Simulation summary

Sb4S3Te3 (space group Cm), sheet, 1 layer
functional: vdW-DF-C09
remark: doubtful
ionization energy: 4.98 eV

Si3GeSn2 (space group I-4m2)
functional: DFT (LDA)
remark: doubtful: the gap is so narrow that the bands may be inverted
harmonic mean of the directional hole effective masses: 0.070 m_e